First-principles data

Calculations on neutral antisite Ge on the Si sublattice (GeSi) (site 3 of 3) in SiGe (space group C2/m) (36-atom cell) with DFT-r2SCAN yield a mean radial shift ⟨Δr⟩ of the defect's first neighbours (negative if inward) of 0.038 Å and a maximum host-atom displacement of 0.039 Å.

Calculations on In₂GaScAl₂N₆ (space group Cm) with PET-OMAD-S (machine-learned potential) yield a bulk modulus B of 162 GPa.

Calculations on a (100) slab of AlGa₂N₃ (space group Imm2) (4.7 Å film) with DFT-r2SCAN yield an EA of 3.85 eV.

Calculations on InGaSeTe (space group P3m1) with PBE+D3(BJ) yield an arithmetic mean of the Voigt and Reuss shear moduli of 15.36 GPa, a polycrystalline Young's modulus (Hill) of 38.57 GPa, a C11 of 62.23 GPa, a C12 of 16.05 GPa, a C13 of 13.28 GPa and a C33 of 35.83 GPa.

Calculations on palladium diarsenide (space group C2/c) with DFT (LDA) yield a heat of formation of -0.27 eV atom⁻¹.

With DFT-PBE, we obtain for Co₄NiPt₂Cu₅ (space group Pmm2) a density of 11.27 g cm⁻³, a mean nearest-neighbour distance of 2.522 Å, a cell length a of 2.624 Å, a unit-cell parameter b of 4.244 Å, a c of 13.27 Å and a mean bond length at the Ni site for 12-fold coordination of 2.603 Å.

Calculations on the neutral O vacancy (VO) in Sc₂MgO₄ (space group Fd-3m) (28-atom cell, from the pure elements) with AM05 (remark: doubtful: it includes the strain energy of another functional's geometry) yield an E_f of 6.85 eV.

Calculations on a (110) slab of MnNi₂Si (about 8 Å thick, with Be for the outermost Mn) with DFT-PBE yield a magnetization M of 0.49 μ_B/atom.

Calculations on a neutral Li interstitial in PbSiC2 (space group R3m) (under -1% of biaxial strain in the (0001) plane (on the ordered crystal's own axes), 28-atom cell) with DFT-PBE yield a maximum host-atom displacement of 0.096 Å.

Calculations on the neutral Mg vacancy (VMg) (site 2 of 2) in Mg₂CdZn₃O₆ (space group R3) (24-atom cell, from the pure elements) with DFT-r2SCAN (remark: doubtful: it includes the strain energy of another functional's geometry) yield an E_f of 9.14 eV.

With PBE+D3(BJ), we obtain for P4Se5S (space group Cm) a bulk modulus B of 30 GPa.

Calculations on a (11-20) slab of CoAg (space group R-3m) (8.1 Å film) with MACE-MPA-0 (machine-learned potential) yield an E_surf of 0.92 J/m².